Simulation summary

| compound | symmetry | case | functional | theoretical band gap [eV] |
|---|---|---|---|---|
| TaZn3(10-10) surface | P63/mmc | film 11.9 angstroms in thickness | PBEsol | 0.00 |